According to mBEEF, Bi1 Ni2 O8 Sb1 [Immm, No. 71] (on the lattice of Fe2BiSbO8) has a density of states within about 0.4 eV of the Fermi level of 0.292 states/eV per atom and a largest spin moment on one atom of 0.790 μB. At the DFT (r2SCAN) level, Si8 Ta1 W3 [C2/m, No. 12] (+1.2% shear strain between [001] and [010]) shows a density of states within about 0.4 eV of the Fermi level of 0.197 states/eV per atom, an energy relative to the unstrained cell of 1.203 meV/atom and a shear stress of 2.335 GPa. At the hybrid DFT (HSE06) level, TaNb2SiC4 [P3m1] (P3m1 order with 10% unlike pairs) shows a density of states within about 0.4 eV of the Fermi level of 0.340 states/eV per atom. At the DFT (r2SCAN) level, Be8 Ta3 Zr1 [Fmmm, No. 69] shows a density of states within about 0.4 eV of the Fermi level of 0.342 states/eV per atom, a shear modulus (Hill average) of 139.9 GPa, a Young's modulus (Hill average) of 326.4 GPa, a Poisson's ratio (Hill average) of 0.166, a longitudinal speed of sound in a polycrystal of 6.512 km/s and a transverse speed of sound in a polycrystal of 4.121 km/s. According to vdW-DF-cx, Co1 F6 Sn1 [I4/m, No. 87] (spins ferromagnetic) (remark: doubtful: the run may have ended in a false, metastable or unconverged electronic or spin state) has a density of states within about 0.4 eV of the Fermi level of 0.526 states/eV per atom and a spin polarisation near the Fermi level of -100 %. At the DFT (r2SCAN) level, ZrCo2Al [Pm-3m] shows a density of states within about 0.4 eV of the Fermi level of 0.431 states/eV per atom, a spin polarisation near the Fermi level of 34.48 % and a largest spin moment on one atom of 0.980 μB. According to rev-vdW-DF2, Al2 As3 Ga5 N4 [Imm2, No. 44] has a density of states within about 0.4 eV of the Fermi level of 0.140 states/eV per atom. At the DFT (LDA) level, ordered Fe₂Ga₀.₅Al₂.₅ [P4/mmm, No. 123] (no spin) shows a density of states within about 0.4 eV of the Fermi level of 0.932 states/eV per atom. At the DFT (r2SCAN) level, Ir2In5 [C2/c] shows a density of states within about 0.4 eV of the Fermi level of 0.263 states/eV per atom, a shear modulus (Hill average) of 35.05 GPa, a Young's modulus (Hill average) of 94.51 GPa, a Poisson's ratio (Hill average) of 0.348, a longitudinal speed of sound in a polycrystal of 3.696 km/s and a transverse speed of sound in a polycrystal of 1.785 km/s. According to DFT (r2SCAN), In9 Ir2 Sr1 [P6/mmm, No. 191] (-2.4% biaxial strain in the (11-20) plane) has a density of states within about 0.4 eV of the Fermi level of 0.267 states/eV per atom, an energy relative to the unstrained cell of 9.946 meV/atom and a mean in-plane stress, positive in tension of -2.653 GPa. According to SOGGA, Ag1 Ca2 Cu3 Ni6 [Imm2, No. 44] (-1.5% uniaxial strain along [001]) has a density of states within about 0.4 eV of the Fermi level of 0.983 states/eV per atom, an energy relative to the unstrained cell of 1.589 meV/atom and a uniaxial stress, positive in tension of -2.462 GPa. At the r2SCAN+D3(BJ) level, ordered HfTaTe₀.₂₅Se₀.₇₅ [I4mm, No. 107] shows a density of states within about 0.4 eV of the Fermi level of 0.545 states/eV per atom, a shear modulus (Hill average) of 49.09 GPa, a Young's modulus (Hill average) of 118.6 GPa, an elastic constant C11 of 259.4 GPa, an elastic constant C13 of 31.90 GPa and an elastic constant C33 of 53.97 GPa. According to AM05, Nb1 O4 V1 [P2₁/m, No. 11] (+2.25% shear strain between [001] and [100]) has a density of states within about 0.4 eV of the Fermi level of 0.351 states/eV per atom, a spin polarisation near the Fermi level of 64.50 % and a largest spin moment on one atom of 1.505 μB. At the AM05 level, In2TiN3 [Cmmm] shows a density of states within about 0.4 eV of the Fermi level of 0.356 states/eV per atom. According to DFT-PBEsol, Au9 Bi2 In3 Sb1 [R3, No. 146] (at 8 GPa) has a density of states within about 0.4 eV of the Fermi level of 0.332 states/eV per atom. According to DFT-PBEsol, Al2 Bi3 O9 Ti1 [P-3m1, No. 164] (remark: doubtful: the cells may be in different spin or electronic states, so their differences needn't come from the stated change) has a density of states within about 0.4 eV of the Fermi level of 0.258 states/eV per atom.